Simulation summary

| Compound | Symmetry | System | Functional | Electron effective mass [mₑ] |
|---|---|---|---|---|
| BaSrTi2O6 | P4/mmm, No. 123 | uniaxially strained by +1% along [001] | PBEsol | 0.56 |